Simulation summary

We ran PET-MAD (a learned potential, grain ang: 18, relaxed ang: 13) on the S-doped Cu Σ5(210) grain boundary (substitution at the loose site) and found that its grain boundary segregation energy per defect is -1.02 eV, its boundary energy γ is -0.161 J m-2 and its GB expansion eGB is 1.26 Å.